Simulation summary

[RPBE//rev-vdW-DF2] reaction Mo(PhEt)2(g) + 16 O2(g) → Mo(s) + 16 CO2(g) + 10 H2(g), PhEt: ethylbenzene (remark: this method missed its lab check, putting depositions too far uphill): electronic reaction energy = -62.05 eV, reaction free energy with each gas at 1 bar (200 °C) = -68.33 eV, reaction free energy with each gas at 1 bar (300 °C) = -69.35 eV, reaction free energy with each gas at 1 bar (400 °C) = -70.41 eV
[r2SCAN+rVV10//rev-vdW-DF2] reaction Ru(C6H6)(chd)(g) → Ru(s) + 5/3 C6H6(g) + C2H4(g), chd: 1,3-cyclohexadiene (remark: this method missed its lab check, putting depositions too far uphill): electronic reaction energy = -0.69 eV, reaction free energy with each gas at 1 bar (200 °C) = -2.05 eV, reaction free energy with each gas at 1 bar (300 °C) = -2.31 eV, reaction free energy with each gas at 1 bar (400 °C) = -2.57 eV